Simulation summary

crystal & symmetry & case & method & remark & surface energy [J/m²] \\
\hline
IrF3 & R-3c & (11-20) surface, 4.9 Å film & HISS+SOC & doubtful: it includes the strain energy of another functional's geometry & 1.29 \\
monoclinic Sr2AgAl & P21/m, no. 11 & (010) surface, 9.3-Å-thick slab & r2SCAN meta-GGA & - & 0.66 \\